{"formula": "adlayer of cod on Al/Cu-terminated η2-CuAl(001) (axes b < c < a)", "case": "1.48 nm² cell, cod: 1,5-cyclooctadiene", "xc": "RPBE//rev-vdW-DF2", "remark": "not checked against measurements; at best metastable in rev-vdW-DF2; a forced packing, past saturation", "average E_ads at 4.7 adsorbates/nm², negative for exothermic adsorption [eV]": 3.42}
{"formula": "adlayer of iPr-dad on Al-terminated NiAl(100)", "case": "1.49 nm² cell, iPr-dad: 1,4-diisopropyl-1,4-diazabutadiene", "xc": "rev-vdW-DF2", "remark": "not checked against measurements; a forced packing, past saturation", "average E_ads at 2.7 adsorbates/nm², negative for exothermic adsorption [eV]": -2.49}